First-principles data

According to DFT-r2SCAN, Hᵢ in cubic Sc₂O₃ (charge -1, C3 symmetry) has a ⟨d(H–Sc)⟩ (defect H, 3 neighbors, 80-site cell, 1 k-point) of 2.086 Å and a net spin magnetic moment of 0 μ_B.